[r2SCAN+rVV10 with HSE06 band edges] BaCuScTe2Se in Cmcm, K on Ba's site: transition level above valence band (0/-1) = 0.01 eV, transition level below conduction band (0/-1) = 1.00 eV
[DD-RSH-CAM] Rb2YScTe4 in P2/m, zirconium-for-yttrium substitution: transition level above valence band (+1/0) = 1.40 eV, transition level below conduction band (+1/0) = 0.78 eV, transition level above valence band (0/-1) = 2.18 eV, transition level below conduction band (0/-1) = 0.01 eV
[DFT-r2SCAN] Sr3Ru2O9 in P-1, (110)-oriented surface, O-terminated, with Sr2O4, O and 2 O beneath: tensile surface stress averaged over directions = 0.1 N/m
[DFT-HSE06] Zn8TeSe7 in F-43m, Al on Zn's site, site 16e at 0.13 0.13 0.13: transition level above valence band (+1/0) = 2.05 eV, transition level below conduction band (+1/0) = 0.02 eV